First-principles data

Ag₆InNi₂ (Immm) by DFT-r2SCAN → ΔE_f 0.1 eV/atom
C₆H₆In₂F₂Se₄ (P1̄), at 1 GPa by rVV10 (remark: doubtful) → m_h* (harmonic average over directions) 2.329 m_0
Ni8In2Sb (C2/m) by DFT-PBEsol → electronic DOS in a window of about ±0.4 eV centered on the Fermi energy 1.066 states/eV per atom
BaCaMn4P4 (Pm) by DFT-PBEsol (remark: doubtful) → density ρ 5.182 g/cm3, average nearest-neighbor distance 2.408 Å, lattice parameter along the a axis 6.680 Å, b-axis lattice constant 3.523 Å, lattice parameter c 7.110 Å, β angle of the conventional unit cell 93.93 deg